DFT results

formula & case & method & remark & log10 of the zero-point-corrected reverse rate per second (at 125 °C) & log10 of the zero-point-corrected reverse rate per second (at 400 °C) \\
\hline
unsaturated bond on a C atom bonded to three Si atoms, close to the interface of Al$_2$O$_3$ on 4H-SiC(0001) & 1.0 Å into the 4H-SiC from interface 2, the C face, (000-1), of 4H-SiC against Al2O3, total charge 0, reaction: among the atoms of C• + H2, a step that breaks C-H and Al-H and forms C-H, Al-H and Al-H & HSE06 + transition-state theory with a kT/h prefactor & one path at one site in one model; a more direct path may be much lower; the dangling bond's spin starts on another atom; an end point may not be fully relaxed; more than one step, with one saddle converged; this method missed its lab check & 4.0 & 7.9 \\
silicon dangling bond with three oxygen back bonds near the interface between SiO$_2$ and Si(001) (model 2) & 2.6 Å into the amorphous SiO2 from interface 1, total charge 0, reaction: Si-H → bare Si + H on a nearby anion & r²SCAN + transition-state theory with a kT/h prefactor & one path at one site in one model; the products have a lower arrangement; the same calculation in HSE06 missed its lab check & 5.2 & 8.6 \\
regular Al-O bond near the a-Al$_2$O$_3$/a-InGaZn$_4$O$_7$ interface & 0.9 Å into the amorphous Al2O3 from interface 1, total charge 0, reaction: Al-O + H2 → Al-H + H-O & HSE06 + transition-state theory with a kT/h prefactor & one path at one site in one model; not checked against measurements & 8.2 & 10.4 \\
Ga dangling bond with two As and one O back-bond near the Al$_2$O$_3$/cation-terminated In$_{0.5}$Ga$_{0.5}$As(001) interface & 0.5 Å into the In0.5Ga0.5As from interface 2, the lower cation-terminated (001) face of In0.5Ga0.5As against Al2O3, total charge 0, reaction: Ga• + HCl → Ga-Cl + H & r²SCAN + transition-state theory with a kT/h prefactor & one path at one site in one model; the dangling bond's spin starts on another atom; the released atom ends up bonded, not free; the products have a lower arrangement; not checked against measurements & -0.2 & 5.4 \\
O vacancy close to the interface of a HfO$_2$/SiO$_2$ gate stack on Si$_{0.75}$Ge$_{0.25}$(001) biaxially strained to match Si & 0.7 Å into the amorphous SiO2 from interface 1, the upper (001) face of Si0.75Ge0.25 against SiO2, total charge 0, reaction: Si-Si + H2 → Si-H + H-Si & r²SCAN+rVV10 + transition-state theory with a kT/h prefactor & one path at one site in one model; not checked against measurements & -14.9 & -3.3 \\
C DB (C3≡C•, central C on a top-layer Si site) near the SiO$_2$/4H-SiC interface (polar faces, model 4) & 0.9 Å into the 4H-SiC from interface 1, the Si face, (0001), of 4H-SiC against SiO2, total charge 0, reaction: C-H + H2O → C-OH + H2 & HSE06 + transition-state theory with a kT/h prefactor & one path at one site in one model; the products have a lower arrangement; not checked against measurements & -10.7 & -0.8 \\
oxygen vacancy near the Al$_2$O$_3$/Al$_{0.25}$Ga$_{0.75}$N(0001) interface & 1.1 Å into the amorphous Al2O3 from interface 2, the N face, (000-1), of Al0.25Ga0.75N against Al2O3, total charge +1, reaction: H in the O vacancy → the vacancy + H on a nearby anion & HISS + transition-state theory with a kT/h prefactor & one path at one site in one model; the products have a lower arrangement; not checked against measurements & 1.0 & 6.1 \\
near-interface Si dangling bond backed by three Si, Al$_2$O$_3$ on Si(001) & 0.9 Å into the Si from interface 1, the upper (001) face of Si against Al2O3, total charge 0, reaction: Si• + H2O → Si-OH + H & HISS + transition-state theory with a kT/h prefactor & one path at one site in one model; the bonds that change differ from those named; the released atom ends up bonded, not free; not checked against measurements & -12.9 & -2.1 \\
a regular O atom near the interface of amorphous Al2O3 on amorphous InGa3Zn2O8 & 1.2 Å into the amorphous Al2O3 from interface 2, total charge +1, reaction: O-H → H on another O, sought towards the channel's middle & HISS + transition-state theory with a kT/h prefactor & one path at one site in one model; the products have a lower arrangement; not checked against measurements & -2.5 & 4.1 \\
model 2 of the a-SiO$_2$/a-InGaZnO$_4$ interface with a nearby oxygen vacancy & 6.4 Å into the amorphous InGaZnO4 from interface 2, total charge 0, reaction: the O vacancy + H2 → 2 H on its cations & HISS + transition-state theory with a kT/h prefactor & one path at one site in one model; an end point may not be fully relaxed; more than one step, with one saddle converged; not checked against measurements & -0.4 & 5.2 \\
a Si dangling bond (backed by two Si and one O) near the interface of HfO2/SiO2 on Si(001) & 0.5 Å into the Si from interface 4, the lower (001) face of Si against SiO2, total charge +1, reaction: Si-H → bare Si + H in a nearby bond & r²SCAN + transition-state theory with a kT/h prefactor & one path at one site in one model; the same calculation in HSE06 missed its lab check & 2.5 & 7.0 \\
near-interface V_O, a-Al$_2$O$_3$ on bixbyite In$_2$O$_3$(001) & 2.5 Å into the bixbyite In2O3 from interface 2, total charge +1, reaction: H in the O vacancy → the vacancy + H on a nearby anion & r²SCAN + transition-state theory with a kT/h prefactor & one path at one site in one model; the products have a lower arrangement; not checked against measurements & 6.9 & 9.6 \\
regular Ge–Ge pair bond in the near-interface region of GeO$_2$ on Ge(001) & 1.1 Å into the Ge from interface 1, total charge +1, reaction: Ge-H-Ge → Ge-Ge + H on a nearby anion & HSE06 + transition-state theory with a kT/h prefactor & one path at one site in one model; more than one step, with one saddle converged; the products have a lower arrangement; not checked against measurements & -3.2 & 3.6 \\
oxygen vacancy near the a-Al$_2$O$_3$/β-Ga$_2$O$_3$(-201) interface & 1.4 Å into the amorphous Al2O3 from interface 1, total charge +1, reaction: H in the O vacancy → the vacancy + H on a nearby anion & HSE06 + transition-state theory with a kT/h prefactor & one path at one site in one model; the products have a lower arrangement; not checked against measurements & 3.2 & 7.4 \\
a regular Si-O bond near the interface of amorphous La2O3 on amorphous SiO2 & 2.7 Å into the amorphous SiO2 from interface 1, total charge 0, reaction: Si-O + H2O → Si-OH + H-O & r²SCAN + transition-state theory with a kT/h prefactor & one path at one site in one model; more than one step, with one saddle converged; not checked against measurements & -8.8 & 0.3 \\
near-interfacial V_O in an amorphous HfO$_2$/In$_2$O$_3$ bilayer, both layers amorphous & 2.4 Å into the amorphous In2O3 from interface 1, total charge 0, reaction: the O vacancy + H2 → 2 H on its cations & HISS + transition-state theory with a kT/h prefactor & one path at one site in one model; a route with other bond changes is lower; an end point may not be fully relaxed; may include a change elsewhere in the stack; not checked against measurements & 1.6 & 6.4 \\
Si dangling bond with three Si back-bonds near the SiO$_2$/Si$_{0.75}$Ge$_{0.25}$(001) interface, the Si$_{0.75}$Ge$_{0.25}$ strained to Si & 0.8 Å into the Si0.75Ge0.25 from interface 2, total charge 0, reaction: Si-H → bare Si + H in a nearby bond & HISS + transition-state theory with a kT/h prefactor & one path at one site in one model; more than one step, with one saddle converged; the products have a lower arrangement; the same calculation in HSE06 missed its lab check & 5.4 & 8.7 \\
regular Hf-O bond near the a-HfO$_2$/a-InGaZn$_4$O$_7$ interface & 0.9 Å into the amorphous HfO2 from interface 1, total charge 0, reaction: Hf-O + H2 → Hf-H + H-O & r²SCAN+rVV10 + transition-state theory with a kT/h prefactor & one path at one site in one model; not checked against measurements & 3.9 & 7.8 \\
near-interface regular oxygen atom, a-Al$_2$O$_3$ on a-In$_3$GaZn$_2$O$_8$ & 0.6 Å into the amorphous In3GaZn2O8 from interface 2, total charge +1, reaction: O-H → H on another O, sought towards the channel's middle & r²SCAN + transition-state theory with a kT/h prefactor & one path at one site in one model; not checked against measurements & 7.5 & 9.9 \\
Ga DB backed by three N atoms near the interface of Si$_3$N$_4$ with the polar faces of Al$_{0.25}$Ga$_{0.75}$N & 0.6 Å into the Al0.25Ga0.75N from interface 1, the metal face, (0001), of Al0.25Ga0.75N against Si3N4, total charge 0, reaction: Ga• + H2O → Ga-OH + H & r²SCAN+rVV10 + transition-state theory with a kT/h prefactor & one path at one site in one model; the bonds that change differ from those named; a higher saddle may be missing; the products have a lower arrangement; not checked against measurements & 3.1 & 7.3 \\
a Si dangling bond (backed by two N and one O) near the interface of Si2N2O on Si(001) & 3.5 Å into the amorphous Si2N2O from interface 1, total charge 0, reaction: Si-H + HF → Si-F + H2 & RPBE + transition-state theory with a kT/h prefactor & one path at one site in one model; the products have a lower arrangement; not checked against measurements & -7.8 & 0.9 \\
near-interface regular oxygen atom, a-HfO$_2$ on a-In$_3$GaZn$_2$O$_8$ & 0.4 Å into the amorphous HfO2 from interface 1, total charge +1, reaction: O-H → H on another O, sought towards the channel's middle & HISS + transition-state theory with a kT/h prefactor & one path at one site in one model; not checked against measurements & 8.3 & 10.4 \\
a Si dangling bond (backed by one Ge, one O and one Si) near the interface of SiO2 on Si0.5Ge0.5(001) strained to Si & 0.7 Å into the Si0.5Ge0.5 from interface 2, total charge +1, reaction: Si-H → bare Si + H in a nearby bond & HSE06 + transition-state theory with a kT/h prefactor & one path at one site in one model; the products have a lower arrangement; this method missed its lab check & 10.7 & 11.8 \\
Si$_4$O$_5$N$_2$/Si(001) interface & Si dangling bond (backed by three Si, a model of the Pb1 centre) near the interface, 1.0 Å into the Si from interface 2, total charge 0, reaction: Si-H + H2O → Si-OH + H2 & r²SCAN + transition-state theory with a kT/h prefactor & one path at one site in one model; the bonds that change differ from those named; the products have a lower arrangement; not checked against measurements & -5.1 & 2.5 \\
near-interfacial V_O in an amorphous Al$_2$O$_3$/InGaZnO$_4$ bilayer, both layers amorphous & 2.0 Å into the amorphous Al2O3 from interface 1, total charge +1, reaction: H in the O vacancy → the vacancy + H on a nearby anion & HISS + transition-state theory with a kT/h prefactor & one path at one site in one model; the products have a lower arrangement; not checked against measurements & 1.5 & 6.4 \\
near-interface V_O, amorphous HfO$_2$ on 1L WS$_2$ & 3.2 Å into the amorphous HfO2 from interface 1, total charge +1, reaction: H in the O vacancy → the vacancy + H on a nearby anion & HISS + transition-state theory with a kT/h prefactor & one path at one site in one model; the products have a lower arrangement; not checked against measurements & 7.6 & 10.0 \\
an O vacancy near the interface of Al2O3 on GaN(0001) & 2.7 Å into the amorphous Al2O3 from interface 1, the Ga face, (0001), of GaN against Al2O3, total charge 0, reaction: the O vacancy + H2 → 2 H on its cations & r²SCAN + transition-state theory with a kT/h prefactor & one path at one site in one model; not checked against measurements & -8.3 & 0.6 \\
a regular O atom near the interface of amorphous HfO2 on amorphous InGa3Zn2O8 & 2.0 Å into the amorphous HfO2 from interface 1, total charge +1, reaction: O-H → H on another O, sought towards the channel's middle & HSE06 + transition-state theory with a kT/h prefactor & one path at one site in one model; the products have a lower arrangement; not checked against measurements & 3.1 & 7.3 \\